| Formula | Symmetry | System | Functional | Remark | Result | expt. |
|---|---|---|---|---|---|---|
| Ni2AlZr2N5 | Cm | - | r2SCAN | - | density 5.93 g/cm³; energy above competing phases 163 meV/atom; cohesive energy 5.83 eV/atom | - |
| La4B6O15 | I-43d | - | HSE06 | - | volume 12 Å³/atom | - |
| cubic perovskite SrCrO3 | Pm-3m | - | r2SCAN | - | formation energy -2.7 eV/atom | - |
| PtSnO4 | P2/m | - | HSE06 | - | calculated least direct gap 1.54 eV | - |
| BiMnF6 | P21 | - | r2SCAN+U+rVV10 | - | density 6.04 g/cm³; energy above competing phases 43 meV/atom | - |
| BiCrGeO5 | Pbam | - | r2SCAN | - | density 7.36 g/cm³; cohesive energy 4.86 eV/atom | - |
| GeV2N4 | Fd-3m | - | PBEsol | - | density 5.64 g/cm³; energy above competing phases 140 meV/atom; states at Fermi level 0.51 per eV per atom | - |
| chalcopyrite ZnSnSb2 | - | - | r2SCAN+rVV10 | without spin-orbit coupling | calculated band gap 0.2 eV | band gap 0.4 eV (chalcopyrite) |
| LaMoN3 | R3c | - | r2SCAN | - | bulk modulus 151 GPa | - |
| Mg3HfO5 | Pc | - | r2SCAN | - | formation energy -3.2 eV/atom | - |
| FeGa3 | P63/mmc | - | r2SCAN, by a search for non-collinear orders | - | net moment with spins free to turn 0.00 μB per formula unit | - |
| GaNbO2 | R3m | - | r2SCAN | - | volume 13 Å³/atom | - |
| NiSb3O6 | P1 | - | r2SCAN+U+rVV10 | - | volume 16 Å³/atom | - |
| YReNSeF2 | P-1 | - | r2SCAN+rVV10 | - | formation energy -2.3 eV/atom | - |
| Co5SiP2 | P3 | - | r2SCAN+rVV10 | - | volume 11 Å³/atom | - |
| LiMn2In | Fm-3m | - | r2SCAN | - | largest atomic moment 4.19 μB; magnetisation 0.00 T; size of the spin polarisation at Fermi level 0.00 %; lead of parallel spins over the best other order -119 meV per magnetic atom | - |
| GaGeSi2N5 | P21/m | - | r2SCAN | - | volume 11 Å³/atom | - |
| AgSiTe2 | Pc | - | r2SCAN+rVV10 | - | volume 30 Å³/atom | - |
| MnAlSi2 | P42/mnm | - | r2SCAN | - | formation energy -0.1 eV/atom | - |
| Li4Pm2TlIn | P4/mmm | - | r2SCAN+rVV10 | - | shear modulus 36.2 GPa; Young's modulus 86 GPa | - |
| Ir4Si3 | I4/mmm | - | r2SCAN | - | volume 13 Å³/atom | - |
| Gd3O4 | P-3m1 | - | r2SCAN | the magnetic order is undecided | magnetic moment 0.1 μB/atom | - |
| FeCo4Ga3 | P4/mmm | - | the RPA on formation and cohesion (on r2SCAN's orbitals) | - | cohesive energy by the RPA 3.88 eV per atom | - |
| Cu2CoScO5 | C2/m | - | r2SCAN+U | - | volume 11 Å³/atom | - |
| Cu2ZnMnIn2O6 | Pm | - | r2SCAN+U | - | formation energy -1.6 eV/atom | - |
| Hf2GeO5 | Pnma | spin polarization neglected | r2SCAN+rVV10 | - | density 8.40 g/cm³; cohesive energy 7.08 eV/atom | - |
| BeMnAlBO6 | C2 | - | HSE06 | - | volume 8 Å³/atom | - |
| RbLi(NO3)2 | P-4m2 | - | HSE06 | - | calculated least direct gap 5.44 eV | - |
| Nb4Fe7Si | P-3m1 | - | r2SCAN+rVV10 | - | bulk modulus 188 GPa | - |
| FeSc2RuTe6 | R-3 | - | r2SCAN+rVV10 | - | density 6.52 g/cm³; energy above competing phases 100 meV/atom; cohesive energy 4.27 eV/atom; states at Fermi level 0.25 per eV per atom | - |
| MnVO3 | P-1 | - | r2SCAN+U | - | density 4.82 g/cm³; energy above competing phases 12 meV/atom | - |
| Mn2IrPd2Cu | P4/mmm | - | r2SCAN | - | shear modulus 73 GPa; Young's modulus 191 GPa | - |